Calculated properties

Calculations on an O atom (neighbours Ga at 1.84 Å (which has 4 O), Zn at 1.88 Å (3 O), In at 2.15 Å (5 O); 2.98 Å from the defect) at an O vacancy (charge +2; the missing O was bonded to 1 In, 1 Ga and 1 Zn; nearest metals In at 2.2 Å, Zn at 2.2 Å, Ga at 2.8 Å, Zn at 3.1 Å and In at 3.5 Å) in amorphous InGaZnO4 of low density (5.24 g/cm³) with LAK ΔSCF on r2SCAN geometries (remark: not checked against measurements; a learned potential made the glass; includes a lasting rearrangement of the glass; without the cell's charged background, about 0.2 eV higher per unit of positive charge) yield a XPS chemical shift ΔEb of the O 1s level relative to its mean in the defect-free film of 0.48 eV.